When MgZn7O8 (Pm) (-1.5% uniaxial strain along [001]) is calculated with PBE, the mean electron effective mass is 0.18 electron masses.